First-principles data

hexagonal CoNiAs in #189, (10-10)-oriented surface, 5.2 Å film
functional: SG4
density of states within about 0.2 eV of the Fermi level: 1.052 states/eV per atom

tetragonal ordered In0.5Al0.5S in #140, (100)-oriented surface, 11.7 Å film
functional: SCAN+rVV10
density of states within about 0.2 eV of the Fermi level: 0.077 states/eV per atom

orthorhombic YbAuIn2 in #63
functional: DFT (r2SCAN)
density of states within about 0.2 eV of the Fermi level: 0.310 states/eV per atom

tetragonal VSn2 in #140, (100)-oriented surface, 10.0 Å film
functional: DFT (r2SCAN)
density of states within about 0.2 eV of the Fermi level: 1.020 states/eV per atom

trigonal Fe2Si in #164
functional: SOGGA
density of states within about 0.2 eV of the Fermi level: 0.588 states/eV per atom
spin polarisation near the Fermi level: 51.44 %
largest spin moment on one atom: 2.530 μB

tetragonal Sc4SiPS2 in #119
functional: DFT-PBEsol
density of states within about 0.2 eV of the Fermi level: 0.238 states/eV per atom
shear modulus (Hill average): 66.48 GPa
Young's modulus (Hill average): 163.1 GPa
elastic constant C11: 240.3 GPa
elastic constant C12: 30.79 GPa
elastic constant C13: 31.01 GPa

tetragonal Mg4LaIr2 in #136, (100)-oriented surface, 8.4 Å film
functional: r2SCAN+rVV10
density of states within about 0.2 eV of the Fermi level: 0.359 states/eV per atom

tetragonal RaMnSbF in #129, (100)-oriented surface, 4.5 Å film
functional: DFT-PBEsol
remark: not the ground state
density of states within about 0.2 eV of the Fermi level: 0.577 states/eV per atom
spin polarisation near the Fermi level: -45.80 %
largest spin moment on one atom: 3.329 μB

orthorhombic NbRhPt3 in #63, (001)-oriented surface, 3.9 Å film
functional: DFT-PBEsol
density of states within about 0.2 eV of the Fermi level: 0.934 states/eV per atom

trigonal YScSe2 in #164
functional: hybrid DFT (HSE06)
density of states within about 0.2 eV of the Fermi level: 0.465 states/eV per atom
mean Fermi velocity: 4.895 10⁵ m/s

SrRh2Ga2 in P4/nmm
functional: DFT (r2SCAN)
density of states within about 0.2 eV of the Fermi level: 0.402 states/eV per atom

rhombohedral Ag4Sn2Se5 in #166, (10-11)-oriented surface, 3.6 Å film
functional: SCAN+rVV10
density of states within about 0.2 eV of the Fermi level: 0.595 states/eV per atom